DFT results

isolated CO<sub>2</sub> molecule on free-standing 1L h-BN with an 16-atom pyrene-type pore whose 10 rim atoms are each bonded to one H, relaxed defect not equivalent on both faces, the upper face chosen by convention by r²SCAN+rVV10 (remark: r2SCAN+rVV10 missed its lab check on the few such cases measured; only a gas that has settled in a well meets a barrier) => potential energy at the permeation saddle point relative to infinite gas–sheet separation -0.167 eV
amorphous Zr<sub>2</sub>Al<sub>2</sub>O<sub>7</sub> network, reaction Zr-O + NH3 → Zr-NH2 + H-O of one molecule with one Zr-O bond, encounter complex at a typical 2.17 Å bond, attacked Zr 8-fold coordinated by O, leaving O bound to 1 Al and 2 Zr at 97° and 112° to the bond by r²SCAN+rVV10 (remark: a learned potential made the glass; other bonds change too) => QTAIM charge of the attacked Zr center 2.66 e, partial charge (Bader) on the leaving O -1.44 e, AIM charge on the nitrogen atom from the reactant molecule -1.46 e, AIM charge on the hydrogen atom being transferred 0.46 e
clean InN(10-10), reaction Zn(C2H5)2(g) → ZnC2H5* + C2H5* (dissociative adsorption; ZnC2H5 goes to the N atom and C2H5 to the In atom) at two bonded surface atoms (bare In and bare N), 1.61 nm² cell by r²SCAN+rVV10 => new Zn-N bond length in the product 1.84 Å, new C-In bond length in the product 2.19 Å
amorphous oxide with a metal composition of In:Ga:Zn = 1:3:2, O atom (bonded to 1 In, 1 Ga and 1 Zn; to 1 In, 2 Ga and 1 Zn without the defect; 3.93 Å from the defect) at interstitial H (charge +1; as a hydroxyl; nearest metals Ga at 2.4 Å, Zn at 2.6 Å, Ga at 2.7 Å, Ga at 2.9 Å and Zn at 3.0 Å) by HSE06 on r²SCAN geometries (remark: such values missed their lab check; a learned potential made the glass) => ¹⁷O quadrupolar coupling constant C_Q 3.11 MHz
L10 TiAl(101) / 7 atomic planes of N-terminated rock-salt TiN(111) / L10 TiAl(101) junction, bottom to top, 2:4:2 surface-cell matching, strain up to 4%, close-packed rows parallel, leads aligned by PBEsol + Landauer transport (remark: the same calculation in r2SCAN missed its lab check on sharp joins of pure metals; an idealized interface; its magnetic state is unsure) => resistance–area product (RA) 2.06 fΩ m², average electron reflection coefficient 64.2 %, G/A (Landauer) 0.3120 ×10¹⁵ S/m²
wurtzite gallium nitride, niobium atom occupying a gallium lattice site, charge +1, spin 1/2, about C1 symmetry, nucleus: N with 3 Ga at 1.97 to 1.98 Å and 1 Nb at 2.05 Å, 2.05 Å from the atom with the most spin by DFT-HSE06 => smallest-magnitude principal value of the ¹⁴N hyperfine tensor 0.36 MHz, intermediate-magnitude principal value of the ¹⁴N hyperfine tensor -4.87 MHz, principal ¹⁴N hyperfine coupling constant of largest magnitude -5.19 MHz, core contribution to A<sub>iso</sub>(¹⁴N) -0.56 MHz
amorphous In-Ga-Zn oxide (In:Ga:Zn = 1:4:1), Zn atom (bonded to 4 O; 3.80 Å from the defect) at interstitial H (charge +1; as a hydroxyl; nearest metals Ga at 2.4 Å, Ga at 2.6 Å, In at 2.6 Å, Zn at 2.8 Å and In at 3.3 Å) by LAK on r²SCAN geometries (remark: such values missed their lab check; a learned potential made the glass; includes a lasting rearrangement of the glass) => ⁶⁷Zn C_Q -20.6 MHz
short-circuited Pt(111)/wurtzite AlN(0001)/Pt(111) capacitor, 8 cation planes thick, fcc Pt strained to fit the film, abrupt single-domain model, with 2/3 N added for each outermost cation at its top interface, polarized toward the top interface, planes counted from the interface that the polarization points away from by r²SCAN+rVV10 (remark: not checked against measurements; an electrode reconstructed) => layer-resolved out-of-plane cation–anion polar shift (cation layer 7) 0.58 Å, layer-resolved out-of-plane cation–anion polar shift (cation layer 8) 0.59 Å
β-gallium oxide in C2/m, aluminum atom occupying a gallium lattice site adjacent to a zinc atom occupying a gallium lattice site, charge 0, spin 1/2, on the Ga site with 4 O at a mean 1.84 Å and the Ga site with 6 O at a mean 2.00 Å, about C1 symmetry, nucleus: O with 1 Ga at 1.91 Å, 1 Al at 1.96 Å and 1 Zn at 2.03 Å, with the most spin by DD-PBE0 on HSE06 geometries => isotropic part of the ¹⁷O hyperfine tensor -66.0 MHz, ¹⁷O anisotropic HFCC A<sub>aniso</sub> (A∥ = A<sub>iso</sub> + 2A_aniso) -116 MHz, ¹⁷O quadrupolar coupling constant C<sub>Q</sub> -10.7 MHz, site spin magnetisation (Voronoi-cell integration) 0.745 electrons
the aqueous oxidation of the Si-Si bond of SiHF2-SiH3 (a cluster model of silicon) by H2O2 with F⁻, 3 further explicit waters, etchant at 1 mol/L, its parts already together, multistep oxidation by ωB97M-V/SMD//B3LYP-D4 (remark: this method missed its lab check) => E<sub>elec</sub>(RC) rel. to isolated reactants -39.1 kJ mol⁻¹, ΔE<sub>el</sub> (separated reactants → INT1 adduct) -41.1 kJ mol⁻¹, ΔE(TS2, 3 H transfers) relative to separated reactants -12.2 kJ mol⁻¹, E<sub>elec</sub> rel. to isolated reactants (2nd intermediate, adduct) -44.4 kJ mol⁻¹, electronic energy of the third transition state relative to the separated reactants (Si-O forms, Si-Si breaks, O-O breaks and 3 H transfers) -3.1 kJ/mol, relative electronic energy of the product complex (separated reactants set to zero) -631.6 kJ mol⁻¹
H adsorbed at the Ni termination of δ-Ni<sub>2</sub>Si(100) (b < a < c axis convention) in the presence of 15.3 pre-adsorbed Si per nm², 1.05 nm² of surface per periodic cell by rev-vdW-DF2 => Bader charge on the adsorbate (net) -0.62 e, Δφ on adsorption 0.07 eV, wavenumber of the stiffest harmonic adsorbate mode 2004 cm-1
amorphous In-Ga-Zn oxide (In:Ga:Zn = 10:1:1), In atom (bonded to 6 O; to 5 O without the defect; 3.84 Å from the defect) at an O vacancy holding one H (charge +1; as H on metal; the missing O was bonded to 2 In and 1 Ga; nearest metals Ga at 2.0 Å, In at 2.3 Å, In at 2.7 Å, Zn at 3.7 Å and Ga at 3.8 Å) by LAK on r²SCAN geometries (remark: such values missed their lab check, which had only other elements; a learned potential made the glass) => ¹¹⁵In C_Q 255 MHz